First-principles data

formula; symmetry; case; theory; remark; formation energy [eV]
Na2YAgI6; R3; neutral I vacancy (4-fold site), 30-atom cell, from the pure elements; SevenNet-l3i5 (machine-learned potential); -; 2.13
Cu2PdSc8; #12; neutral Cu_Sc (site 1 of 4), 33-atom host supercell, chemical potentials taken from the elemental phases; hybrid DFT (HSE06); doubtful: it includes the strain energy of another functional's geometry; 0.09
ScCoSn4; Fmmm; neutral Sn vacancy (site 1 of 2), 24-atom cell, from the pure elements; vdW-DF2; doubtful: it includes the strain energy of another functional's geometry; 0.05
ordered Sc2As0.5Sb0.5Bi; #10; neutral v_Sc (next to 2 As, 3 Bi and 1 Sb), 32-atom host supercell, chemical potentials taken from the elemental phases; SevenNet-l3i5 (machine-learned potential); -; 2.81